[r²SCAN] (100) lutetium nickel borocarbide surface (I4/mmm), t_film = 8.7 Å: work function φ = 4.30 eV
[PBE] chromium disilicide (I4/mmm): DOS within ~0.4 eV of EF = 0.165 states/eV per atom
[SevenNet-0+D3(BJ) (machine-learned potential)] (10-10) wurtzite aluminium nitride surface (P63mc), t_film = 8.1 Å: specific surface energy = 2.53 J/m²
[PBEsol] (110) β-cobalt metal surface, t_film = 11.0 Å: net spin moment = 1.67 μB per atom
[HSE06@PBE] (100) beta-lithium sulphate surface (P21/c), t_film = 8.1 Å: ionization potential = 8.54 eV
[LDA] CoCuSi4 (R-3m), neutral cobalt self-interstitial, 24-site supercell, all Δμ = 0 relative to the elemental phases (remark: doubtful: it includes the strain energy of another functional's geometry): formation energy E_f = -0.80 eV
[PBE] NbW3B4 (Amm2): unit-cell parameter a = 6.210 Å, b lattice parameter = 3.212 Å, lattice constant c = 8.571 Å
[PBE+D3(BJ)] Hf2O8SnZr (I-42m) (remark: doubtful: the cell is unstable against strain in DFT): elastic tensor component C11 = 419.3 GPa, elastic tensor component C12 = 136.3 GPa, elastic tensor component C13 = 82.53 GPa, elastic tensor component C33 = 285.0 GPa, elastic tensor component C44 = 23.36 GPa
[PBE] GeSiW2 (Pmm2), neutral tungsten vacancy defect (next to 4 Ge and 2 Si), supercell size: 32 atoms: DOS within ~0.4 eV of EF = 0.450 states/eV per atom
[LDA] (11-20) iron palladium surface (R-3m), t_film = 6.7 Å (remark: doubtful: it includes the strain energy of another functional's geometry): specific surface energy = 2.45 J/m²
[PBE] (010) AsPTa2 surface (Imm2), t_film = 5.1 Å: work function φ = 4.51 eV
[HSE06] 4H-carborundum (P63mc): calculated min. direct gap = 4.415 eV; vs experimental value: SiC (cubic, F-43m): smallest direct gap = 6.0 eV (300 K)